Computed values

Q: What does r2SCAN+rVV10 give for the ligand transfer F* + GaCl3 → Cl* + GaFCl2, which hands Cl to a top Zr atom (originally bonded to 6 F) on β-ZrF4(-111) surface (1.80 nm² cell)?
A: The transition-state Bader charge of the reacting Zr atom is 2.83 e, the transition-state Bader charge of the reacting F atom is -0.74 e, the transition-state Bader charge of the reacting Ga atom is 1.82 e and the transition-state Bader charge of the reacting Cl atom is -0.62 e.